At the DFT-r2SCAN level, sodium gallate [R-3m] shows a clamped-ion dielectric permittivity ε(∞) of 3.30, a lowest optical phonon frequency of 174 cm⁻¹, a highest Γ-point phonon frequency including LO–TO splitting of 627 cm⁻¹ and a polar coupling factor 1/ε(∞) − 1/ε(0) of 0.206.

At the a switching path (energies and Berry phases in r2SCAN+D4) level, TaO2(OH) [Ima2] shows an intrinsic coercive field of 10.6 MV/cm.